DFT results

PBEsol ΔSCF on r2SCAN geometries predicts that N on O's site next to Si on Ga's site in InGaZnO4 (P2/m) (Ga and Zn ordered in rows, charge +2, on the O site with 2 Ga at 1.90 Å and 2 Zn at 1.99 to 2.34 Å, atom: O with 1 N at 1.59 Å, 1 Si at 1.82 Å and 1 In at 2.24 Å, 1.6 Å from the defect) (remark: such values missed their lab check) has a core-level O 1s binding-energy shift (relative to the same site in the perfect crystal) of 1.91 eV and a core-level O 1s binding-energy shift (relative to the mean over O's sites in the perfect crystal) of 1.79 eV.